vdW-DF3-opt2 predicts that orthorhombic HfIn5 [No. 65] has a volume of 23.8 Å³ per atom.